DFT results

Formula; Space group; Functional; Result; measured
FePdF6 (iron palladium fluoride); C2/m; a test of r2SCAN+U's magnetic order (no splitting calculated); mean altermagnetic splitting in HSE06 0.000 eV; -
BaSi2O2N2; Cmc21; PBE; energy of formation -2.03 eV/atom; -
YAcPdSe3 (yttrium actinium palladium selenide); Cmcm; HSE06; calculated band gap 1.22 eV; -
CrZrOF5; P1; r2SCAN+U; net moment 0.00 μB/atom; -
Hf-Ni-Pb-Bi compound Hf3Ni3Pb2Bi; Imm2; r²SCAN; energy of formation -0.37 eV/atom; -
6H-BaFeO3; P63/mmc; r2SCAN+U; "density 6.24 g/cm³; energy above competing phases 21 meV/atom; states at Fermi level 0.21 per eV per atom"; BaFeO3 (perovskite type): density 6.303 g/cm³ (X-ray cell volume)
BaV4O9 (barium vanadium oxide); P2/c; r2SCAN+U; "largest atomic moment 0.80 μB; magnetisation 0.00 T; lead of parallel spins over the best other order -2 meV per magnetic atom"; -
K2MgCrF6; P4/mmm; HSE06; volume 13.9 Å³/atom; -
K2PdSe2; Immm; r2SCAN+rVV10; "density 4.30 g/cm³; energy above competing phases -63 meV/atom; cohesive energy 3.39 eV/atom"; -
Pb2ZrO4 (lead zirconium oxide); I4/mmm; r2SCAN+rVV10; energy of formation -2.26 eV/atom; -
CsRbMg2Bi2; P4mm; r2SCAN+rVV10; energy of formation -0.63 eV/atom; -
Li2AgCuF6; R-3; r²SCAN; "density 4.35 g/cm³; energy above competing phases 34 meV/atom; cohesive energy 3.71 eV/atom"; -
Cs-Pt-In compound CsPt2In; I-42d; a learned potential, on a structure that the potential relaxed and DFT didn't; "volume by a learned potential, on a structure that it relaxed and DFT didn't 26.45 Å³ per atom; formation energy by a learned potential, on a structure that it relaxed and DFT didn't 0.395 eV per atom; energy above rivals by a learned potential, on a structure that it relaxed and DFT didn't 748 meV per atom"; -
Ba-Ti-Bi compound BaTi3Bi5; P6/mmm; r²SCAN; net moment 0.00 μB/atom; -
CuMnO(SO4); C2/c; HSE06; band gap by HSE06 1.12 eV; -
KIrCl2F4; C2/c; a test of r2SCAN's magnetic order (no splitting calculated); mean altermagnetic splitting in HSE06 0.000 eV; -